We ran r2SCAN on NaCuO2 in Cmcm and found that its ΔH_f is -1.17 eV per atom.
We ran MACE-MPA-0 (machine-learned potential) on Si2GeO6 in C2 (+1.6% biaxial strain in the (010) plane, other dimensions held) and found that its strain energy E_s is 2.560 meV atom⁻¹ and its average in-plane normal stress (+ tensile, − compressive) is 1.841 GPa.
When TiPb3O6 in P4/mmm is calculated with SevenNet-l3i5 (machine-learned potential), the ΔH_f is -1.51 eV per atom.
When indium monotelluride (InTe) in P63/mmc, #194 is calculated with LDA (remark: doubtful: it includes the strain energy of another functional's geometry), the energy per atom referenced to the R3m structure is -1.97 meV atom⁻¹.
When GaIn3O6 in R3, #146 is calculated with PBE, the volume is 12.4 Å³/atom.
When La4As2O3 in P-6m2, #187 is calculated with PBE, the volume is 23.0 Å³/atom.
We ran r²SCAN+rVV10 on MnFeNi6 in Cmmm and found that its net magnetic moment μ is 1.35 μB/atom.
We ran PBE on KRb3Ni2O4 in Amm2 (-2.4% biaxial strain in the (001) plane) and found that its unit cell dimension a is 5.792 Å, its unit cell dimension b is 5.798 Å, its cell length c is 13.26 Å, its crystallographic density D_x is 3.557 g/cm^3, its avg. NN distance r_NN is 2.182 Å and its minimum distance from O to its nearest neighbors is 1.698 Å.
We ran vdW-DF-cx on zinc germanium nitride (ZnGeN2) in R3m, #160 and found that its VRH shear modulus G is 75.71 GPa, its Hill Young's modulus E_H is 195.6 GPa, its C11 is 274.7 GPa, its C12 is 118.9 GPa, its C13 is 81.01 GPa and its C33 is 299.5 GPa.
When Sr3MgNb2O9 in P-3m1 (-0.5% uniaxial strain along [11-20]) is calculated with SevenNet-l3i5 (machine-learned potential), the volume is 13.3 Å³/atom.
When hexagonal diamond Si in P63/mmc is calculated with PBEsol, the incompressibility is 94 GPa. In experiments on Si (Fd-3m), the bulk modulus is 99 GPa (experimental reference value).
We ran r²SCAN+D4 on In2Ga2SSe3 in P3m1 and found that its computed min. direct gap is 1.129 eV.
We ran r2SCAN on Cd5Se2Te3 in R3m and found that its computed band-gap energy is 0.66 eV. Experimentally, CdSe0.4Te0.6 (alloy) has a band gap of 1.32 eV (minimum of gap versus composition).
We ran LDA on MgBe2P2 in P-3m1, #164 (remark: without LO-TO splitting) and found that its maximum zone-center phonon frequency (no LO-TO splitting) is 531 1/cm.
When Al3B5As8 in Cm is calculated with LDA, the volume is 16.9 Å³/atom.
We ran r2SCAN on a sheet of WSe2 (+6% uniaxial strain in its plane, at right angles to a shortest lattice vector, other dimensions held) and found that its electron work function is 5.07 eV.
We ran PBEsol on CrFe2 in Fmmm, #69 and found that its d_max from Cr to its first coordination shell is 2.425 Å.
We ran PBEsol on B2 RuHf in Pm-3m (remark: without LO-TO splitting) and found that its maximum zone-center phonon frequency (no LO-TO splitting) is 172 1/cm.
We ran r2SCAN on zinc metasilicate (ZnSiO3) in C2/m, #12 (+2% uniaxial strain parallel to [010]) and found that its computed min. direct gap is 3.587 eV.
When Pt2AuCuAl12 in P3m1, #156 (20 GPa) is calculated with r2SCAN, the unit cell dimension a is 4.158 Å, the cell length c is 15.04 Å, the crystallographic density D_x is 7.185 g/cm^3, the avg. NN distance r_NN is 2.442 Å and the mean distance between the gold site and the 8 closest atoms is 2.559 Å.
We ran HSE06@PBE on CuAu-ordered Ga2PAs in P-4m2, #115 (+1% uniaxial strain parallel to [001]) and found that its computed min. direct gap is 1.881 eV. Experimentally, GaP0.5As0.5 (alloy, F-43m) has a smallest direct gap of 2.04 eV (polycrystal, 1e+17 carriers per cm³, 300 K, electroreflectance).
When SiPd in P63/mmc, #194 is calculated with revPBE, the DOS near E_F (about ±0.2 eV) is 0.463 states/eV per atom.
When Pb2SSe in P4mm, #99 is calculated with rev-vdW-DF2, the energy per atom referenced to the P4/nmm structure is 3.41 meV atom⁻¹.
We ran PBE+D3(BJ) on NbWS2Se2 in P3m1, #156 and found that its ΔH_f is -0.86 eV per atom.